Crystal	Space group	Case	Method	Remark	Isotropic hyperfine coupling constant of ¹⁷⁷Hf [MHz]	¹⁷⁷Hf anisotropic hyperfine parameter b (A∥ = a + 2b) [MHz]
monoclinic HfO₂	P2₁/c	In replacing Hf, charge +1, spin 1, about C1 symmetry, nucleus: Hf with 7 O at 2.07 to 2.19 Å, 3.7 Å from the atom with the most spin	PBEsol on HSE06 geometries	a lower, rearranged state exists; the isotropic part lacks core polarization	-9.30	0.26